DFT results

Li2Ni3NbO8 [P63mc], -4.5% biaxial strain in the (0001) plane by SevenNet-l3i5 (machine-learned potential) -> atomic volume 10 Å³ per atom